DFT results

clean Si(001)-2×1, reaction Si2H6(g) → SiH3* + SiH3* (dissociative adsorption; the two halves go to the two atoms of one dimer) at whichever two nearby dimer atoms give the lowest path (bare Si and bare Si), 2.36 nm² cell
functional: transition-state theory on rev-vdW-DF2//r2SCAN+rVV10
remark: r2SCAN+rVV10 missed its lab check on barriers; a lower path may exist
log10 of the rate in s⁻¹ per unoccupied site for gas-phase reactant at 1 Torr crossing the barrier at 400 °C: 1.1
log10 of the rate in s⁻¹ per unoccupied site for gas-phase reactant at 1 Torr crossing the barrier at 600 °C: 1.4
log10 of the rate in s⁻¹ per unoccupied site for gas-phase reactant at 1 Torr crossing the barrier at 800 °C: 1.6
log10 of the rate in s⁻¹ per unoccupied site for gas-phase reactant at 1 Torr crossing the barrier at 1000 °C: 1.7
log10 of the surface reaction rate constant in s⁻¹, starting from the adsorbed state, at 400 °C: 7.6
log10 of the surface reaction rate constant in s⁻¹, starting from the adsorbed state, at 600 °C: 8.7